formula; space group; functional; result
Pd2CsF5; #74; DFT-r2SCAN; "main component Vzz of the EFG tensor at Cs -5.47 ×10²¹ V/m²; η of the EFG at Cs 0.98; unsigned quadrupole coupling constant (QCC) of Cs 0.454 MHz; highest pure quadrupole resonance frequency of cesium 0.087 MHz"
Pd4ScSr2Ge3; #115; DFT-r2SCAN; "reflectance dip wavelength 520 nm; reflectance at the dip 45 %"
ZrP2Se6; #84; r2SCAN+rVV10; "ratio of bulk to shear moduli (K/G) 1.71; longitudinal acoustic velocity 3.23 km s⁻¹; shear sound velocity 1.85 km s⁻¹; mean acoustic wave velocity 2.05 km s⁻¹; characteristic Debye temperature Θ 204 K; κ_min 0.43 W/m-K"
AlCuAg2S4; #82; DFT-r2SCAN; mean atomic volume 20.6 Å^3/atom